Simulation summary

| crystal | system | theory | remark | result |
|---|---|---|---|---|
| clean Si(001)-2×1 | reaction PCl3(g) → PCl2* + Cl* (dissociative adsorption; the two halves go to opposite ends of two neighbouring dimers) at whichever two nearby dimer atoms give the lowest path (bare Si and bare Si), 2.36 nm² cell | HSE06-D3(BJ)//r2SCAN+rVV10 | r2SCAN+rVV10 missed its lab check on barriers | energy barrier measured from the adsorbed state 0.55 eV; TS energy vs. separated reactants -0.63 eV; backward reaction barrier 2.41 eV |
| methylated amorphous SiO2 (a model of SiOCH), with 2.8 Si-CH3 and 1.4 OH per nm² | reaction toluidine → C7H8N* + H* (by N-H scission, opening one of the surface's Si-O bonds; toluidine = p-toluidine), 1.45 nm² cell | ωB97M-V//r2SCAN+rVV10 | r2SCAN+rVV10 missed its lab check on barriers; one patch of a glass that a learned potential made; the slab may have a lower form | reaction barrier from the adsorbed state 1.91 eV; apparent activation energy relative to the separated reactants 0.81 eV |